Calculations on a neutral vacant Sn site in SnMoTe4 (P-6m2, no. 187) (24-atom cell, from the pure elements) with r2SCAN (remark: doubtful: it includes the strain energy of another functional's geometry) yield a formation energy of -0.02 eV.

With PET-OMat-S (machine-learned potential), we obtain for MgRhSb (F-43m, no. 216) a shear modulus (Hill average) of 32.73 GPa, a Young's modulus (Hill average) of 87.68 GPa, an elastic constant C11 of 129.8 GPa, an elastic constant C12 of 71.88 GPa, an elastic constant C44 of 35.53 GPa and a Poisson's ratio (Hill average) of 0.340.

With TM, we obtain for Ir incorporated on the Li sublattice in LiNbO2 (P63/mmc, no. 194) (5.56% Ir) a net spin moment of the cell of 1.999 μB and a largest spin moment on one atom of 1.499 μB.

Calculations on tetragonal HfO2(100) (3.6 Å film) with WC (remark: doubtful: the cells may differ in a second way, such as a distortion that only some of them made, so their differences needn't come from the stated change) yield an ionization energy of 6.16 eV.

With HSE06, we obtain for NbNiSn(110) (F-43m, no. 216) (6.3 Å film) a computed band gap of 0.00 eV.

With PBEsol, we obtain for Ca4La3YIr4Zn4 (C2, no. 5) a volume of 23.3 Å³ per atom.

Calculations on the (11-20) surface of RbNiBr3 (P63/mmc) (14.5 Å film) with HSEsol (remark: not the ground state) yield a magnetic moment of 0.40 μB per atom.

Calculations on Sb substituting for Sn (next to 3 Ni and 3 Pd) in PdAuNiSn2 (P3m1) (1 in 12) with HSE06 yield a density of states within about 0.4 eV of the Fermi level of 0.271 states/eV per atom.

Calculations on O incorporated on the H sublattice (12-fold site) in Ba2H3Br (P-3m1, no. 164) (3.7% O) with PBEsol (remark: doubtful) yield a net spin moment of the cell of 0.500 μB and a largest spin moment on one atom of 0.047 μB.

Calculations on Ti4Mn16Al3Ga (P-43m) with r2SCAN yield a volume of 12.1 Å³ per atom.

Calculations on CuAu3In5Sn3 (Cm) with r2SCAN yield a density of states within about 0.4 eV of the Fermi level of 0.318 states/eV per atom and an energy of mixing from Au4In5Sn3 and Cu4In5Sn3 in the I-42m structure of 3.929 meV/atom.

Calculations on Sc3Sb2Te (C2/c, no. 15) with SOGGA yield a density of states within about 0.4 eV of the Fermi level of 0.447 states/eV per atom.

With r2SCAN, we obtain for a neutral vacant B site in MgB (R-3m, no. 166) (52-atom cell) a density of states within about 0.4 eV of the Fermi level of 0.189 states/eV per atom.

Calculations on BaSrZrMnO6 (F-43m) with r2SCAN (remark: not the ground state) yield a volume of 12.8 Å³ per atom.

With PBEsol, we obtain for a (110) film of ScAuAg (about 7 Å thick, with Pd for the outermost Ag) a work function of 3.96 eV.

Calculations on C substituting for P (site 1 of 2) in MgSb2P2O10 (P1) (1 in 6) with LDA (remark: doubtful: it includes the strain energy of another functional's geometry) yield a substitution energy of 4.57 eV.

With rMS-RPBEl, we obtain for PbSnSSe(10-10) (R-3m, no. 166) (3.6 Å film) an electron affinity of 3.65 eV.

With PBEsol, we obtain for BaPdZn2(001) (Cmcm, no. 63) (15.1 Å film) a surface energy of 0.80 J/m².

With HSE06, we obtain for NaAg4Cl5(100) (I4/mmm, no. 139) (7.7 Å film) an ionization energy of 6.52 eV.

Calculations on a neutral vacant Ba site (site 1 of 2) in Ba3YNb2O9 (P-3m1, no. 164) (30-atom cell, from the pure elements) with r2SCAN yield a formation energy of 3.42 eV.

Calculations on Rh3Ni (Pm-3m, no. 221) with PBEsol yield a lattice constant a of 3.722 Å, a density of 11.83 g/cm³, a mean distance to the nearest neighbour of 2.632 Å and a shortest distance between two atoms of 2.632 Å.

Calculations on the (001) surface of SrV2O6 (C2/c) (5.6 Å film) with HSE06 yield a computed smallest direct gap of 4.303 eV.

Calculations on TiPtSe3Te (Cm, no. 8) with rVV10 (remark: doubtful: it relaxed to a cell whose proportions differ from the given one's by over 8%) yield a computed band gap of 0.00 eV.

Calculations on the (110) surface of MgGeN2 (I-42d) (10.0 Å film) with rMS-RPBEl (remark: doubtful: it includes the strain energy of another functional's geometry) yield a surface energy of 1.67 J/m².

With PBEsol, we obtain for K2InTiCl6 (R-3, no. 148) an elastic constant C13 of 12.97 GPa, an elastic constant C33 of 19.48 GPa, an elastic constant C44 of 5.37 GPa, a highest zone-centre vibration of the computed cell of 274.6 cm⁻¹, a largest spin moment on one atom of 0.833 μB and a Poisson's ratio (Hill average) of 0.380.

Calculations on the (001) surface of alpha-cristobalite BeF2 (P41212) (8.3 Å film) with HSE12 (remark: doubtful: it includes the strain energy of another functional's geometry) yield a surface energy of 0.73 J/m².

Calculations on a neutral vacant W site (site 1 of 3) in Ta2W3S9Se (R3m, no. 160) (45-atom cell) with rVV10 yield a density of states within about 0.4 eV of the Fermi level of 0.400 states/eV per atom.

Calculations on AgAl (P21/m, no. 11) with HSE06 yield a density of states within about 0.2 eV of the Fermi level of 0.217 states/eV per atom.

Calculations on Y2ZrZn3 (P-3m1) with LDA (remark: doubtful: it includes the strain energy of another functional's geometry) yield a formation energy of -0.28 eV per atom.

Calculations on HfWO4(110) (I41md, no. 109) (9.6 Å film) with r²SCAN+D3(BJ)-ATM yield a surface energy of 1.53 J/m².

With PBEsol, we obtain for Mn incorporated on the Hf sublattice (13-fold site) in Hf5Te4 (I4/m, no. 87) (1 in 15) a density of states within about 0.4 eV of the Fermi level of 0.603 states/eV per atom, a spin polarisation near the Fermi level of 3.92 %, a net spin moment of the cell of 2.689 μB and a largest spin moment on one atom of 3.326 μB.

With LDA, we obtain for a neutral vacant Co site in CoCuAl (P21/m, no. 11) (24-atom cell) a density of states within about 0.4 eV of the Fermi level of 0.823 states/eV per atom, a spin polarisation near the Fermi level of -48.59 %, a net spin moment of the cell of 8.299 μB and a largest spin moment on one atom of 1.276 μB.